Simulation summary

| Formula | Space group | System | Theory | Remark | Result | lab value |
|---|---|---|---|---|---|---|
| triclinic C₁₀H₇Sb₃ | P1̄ | - | rVV10 | - | d_max from C to its first coordination shell 1.438 Å | - |
| trigonal CsCaSbCl₆ | P312 | +0.5% biaxial strain parallel to (0001) | DFT (LDA) | doubtful: it relaxed to a cell whose proportions differ from the given one's by over 8% | strain-induced change in total energy 0.204 meV/atom; average in-plane normal stress (+ tensile, − compressive) 0.201 GPa | - |
| cubic Laves phase LaAl2 | Fd-3m | - | DFT (r2SCAN) | - | polycrystalline Poisson's ratio ν (Hill average) 0.217; longitudinal wave speed c_L in a polycrystal 5.345 km s⁻¹; polycrystalline shear wave velocity 3.214 km s⁻¹; Debye temperature from elastic constants 375.4 K | Debye temperature 374 K (cubic Laves) |
| orthorhombic AgTlMnTe₂ | F222 | - | DFT-PBEsol | - | calculated electronic band gap 0.43 eV | - |